Computed values

compound	symmetry	system	functional	remark	equilibrium Ea for Mo-vacancy-assisted diffusion from the ground-state site, Mo-rich [eV]	equilibrium Ea for Mo-vacancy-assisted diffusion from the ground-state site, C-rich [eV]
Mo2C	Pbcn, No. 60	tin impurity atoms dissolved, chemical-potential range limited by precipitation of the pure elements or by vacancies forming spontaneously, without other compounds as competing phases	PBEsol on r²SCAN geometries	the same calculation in r2SCAN missed its lab check; this route is in doubt	5.43	5.13
MoC	P-6m2, No. 187	tungsten impurity atoms dissolved, chemical-potential range limited by precipitation of the pure elements or by vacancies forming spontaneously, without other compounds as competing phases	PBEsol on r²SCAN geometries	the same calculation in r2SCAN missed its lab check	9.79	9.34